{"compound": "LiMgO3Tl", "space_group": "Imm2, orthorhombic", "method": "GGA-PBEsol", "shear modulus (Hill average) [GPa]": 45.87, "Young's modulus (Hill average) [GPa]": 119.9, "Poisson's ratio (Hill average)": 0.307, "longitudinal speed of sound in a polycrystal [km/s]": 4.828, "transverse speed of sound in a polycrystal [km/s]": 2.547}
{"compound": "B2C2Sr", "space_group": "I4/mcm, tetragonal", "method": "GGA-PBEsol", "shear modulus (Hill average) [GPa]": 96.65, "Young's modulus (Hill average) [GPa]": 233.9, "elastic constant C11 [GPa]": 384.1, "elastic constant C12 [GPa]": 196.5, "elastic constant C13 [GPa]": 25.36}
{"compound": "Cu5Pt3", "space_group": "R-3m, rhombohedral", "method": "PET-OMAD-S (machine-learned potential)", "shear modulus (Hill average) [GPa]": 70.24, "Young's modulus (Hill average) [GPa]": 187.6, "elastic constant C11 [GPa]": 312.1, "elastic constant C12 [GPa]": 139.4, "elastic constant C13 [GPa]": 125.6, "elastic constant C33 [GPa]": 302.7}
{"compound": "AgIn3As2Te2", "space_group": "P-4m2", "method": "r²SCAN", "shear modulus (Hill average) [GPa]": 19.17, "Young's modulus (Hill average) [GPa]": 50.84, "elastic constant C11 [GPa]": 79.99, "elastic constant C12 [GPa]": 26.32, "elastic constant C13 [GPa]": 39.73, "elastic constant C33 [GPa]": 66.30}